Computed values

[DFT-HSE06] N dangling bond (backed by two Si) with added CH3 near the interface of Si4O5N2 on Si(001), a-Si4O5N2 side of interface 2, d = 4.5 Å (remark: one site in one model; the site was built around H, so may be tight; a lower structure may be missing; not checked against measurements): passivation reaction energy (negative if exothermic) exchanging atoms with graphite and H2 molecules (Fermi level at mid-gap of Si) = -1.61 eV, passivation reaction energy (negative if exothermic) from CH4, releasing 1/2 H2 (Fermi level at mid-gap of Si) = -0.24 eV